Calculated properties

Formula & Symmetry & Case & Functional & Remark & ¹⁷⁷Hf Fermi contact hyperfine interaction [MHz] & Dipolar ¹⁷⁷Hf hyperfine coupling constant T (A∥ = a$_{iso}$ + 2T) [MHz] \\
\hline
monoclinic hafnia & P2$_1$/c & pair made of a Ba substitutional on Hf and a N substitutional on O, charge +2, spin 1/2, on the O site with 3 Hf at a mean 2.08 Å, about C1 symmetry, nucleus: Hf with 6 O at 2.00 to 2.22 Å, 3.26 Å from the atom with the most spin & r2SCAN on HSE06 geometries & the isotropic part lacks core polarization & 5.77 & 1.28 \\
HfZrO4 & Pc & W on Hf's site next to interstitial H, polar orthorhombic phase, Hf and Zr in alternate (001) planes, charge +1, spin 1, about C1 symmetry, nucleus: Hf with 7 O at 2.04 to 2.24 Å, 3.42 Å from the atom with the most spin & DD-PBE0 on HSE06 geometries & hardly checked against measurements for such a metal; the isotropic part lacks core polarization & 9.41 & 0.42 \\